Simulation summary

Formula  Space group  Functional  Real part of the dielectric function at 633 nm  Imaginary relative permittivity (2nk) at 633 nm
kotulskite (PdTe)  P6_3/mmc  DFT-r2SCAN  -16  14
WC-type HfS  -  DFT-r2SCAN  13  22
Sc2MnZnC  P4/mmm  DFT-r2SCAN  2.7  13
LiZrP  I4/mmm  DFT-r2SCAN  0.10  13
Ni3Zn3Ge  R-3m  DFT-r2SCAN  -6.9  12
Pd6PtGe  Cmmm  DFT-r2SCAN  -8.6  21
Ca5GeSi2  I4/mcm  DFT-r2SCAN  15  12
PdAu2Al2  Cmc2_1  DFT-r2SCAN  -4.4  17
CrFeSb  F-43m  DFT-r2SCAN  9.4  13
YFe2B2C  I4/mmm  DFT-r2SCAN  1.5  20
Sr5Zn4Ga  P4/mmm  DFT-r2SCAN  -7.8  13
Y4FeGa12  Im-3m  DFT-r2SCAN  -5.2  28
ZrInBi2  P4/mmm  r2SCAN+rVV10  -8.8  21
SbSe2  Cmcm  r2SCAN+rVV10  8.5  19
Cu2Zn3  Fdd2  DFT-r2SCAN  -11  29
Zr2NiZn6  P-3m1  DFT-r2SCAN  -1.1  18
NiAlSi  R-3m  DFT-r2SCAN  0.01  7.6
Fe2NiPd  I4/mmm  DFT-r2SCAN  -7.6  25
Zr2Ni2Pd2InAl  P-4m2  DFT-r2SCAN  5.8  14
Ti4RhPd  Cmmm  DFT-r2SCAN  -1.2  33
MnFe7  I4/mmm  DFT-r2SCAN  0.23  15
Sc6RuBi2  P-62m  DFT-r2SCAN  4.0  10
Mg3Ag4Al2  C2/m  DFT-r2SCAN  -10  28
NbCo2Ru  P4/mmm  DFT-r2SCAN  3.2  35
TaVIrPt  Pmmm  DFT-r2SCAN  7.9  26
FeCo6  I4/mmm  DFT-r2SCAN  -1.0  11
Ni2PtAl3  P4/mmm  DFT-r2SCAN  -0.18  7.6
La3Au4Si2  C2/m  DFT-r2SCAN  -3.1  15
La8P3OS4  R-3m  r2SCAN+rVV10  1.8  1.2
YbNiC2  Amm2  DFT-r2SCAN  6.4  12
Sr3ScIn12  P4/mmm  DFT-r2SCAN  -22  17
Ti5RuRh4  P4/mmm  DFT-r2SCAN  7.4  16